Task: estimate the DFT (r2SCAN) result for FeGe2 [I4/mcm] (+2% uniaxial strain along [100]) (remark: doubtful: the average over energy may be far from the value at the Fermi level itself, and can even change the other way).
Answer: density of states within about 0.2 eV of the Fermi energy 0.387 states/eV per atom

Task: estimate the hybrid DFT (HSE06) result for La2Y2Ge2O [I4/mmm].
Answer: density of states within about 0.2 eV of the Fermi energy 0.763 states/eV per atom